Computed values

1. WMoS2Te2 in R3m, Sb substituting for Mo, 1 in 4: r2SCAN+rVV10 (remark: doubtful: the moment doesn't fit the electron count, so bands are partly filled on this k-mesh) total magnetic moment per cell 0.778 μB, highest spin moment of any atom 0.087 μB
2. zircon-type HfSiO<sub>4</sub>, vanadium substituting for hafnium, 12.5% V doping: PBEsol total magnetic moment per cell 1 μB, highest spin moment of any atom 0.902 μB
3. ordered In<sub>0.625</sub>Ga<sub>0.375</sub>Se in Pm, neutral missing gallium atom (VGa) (site 1 of 3), supercell size: 32 atoms: r2SCAN+D3(BJ) (remark: doubtful) total magnetic moment per cell 1 μB
4. ordered In<sub>0.2</sub>Ga<sub>0.8</sub>N in Cm, neutral missing gallium atom (VGa) (site 3 of 4), supercell size: 30 atoms: PBEsol total magnetic moment per cell 3 μB, highest spin moment of any atom 0.514 μB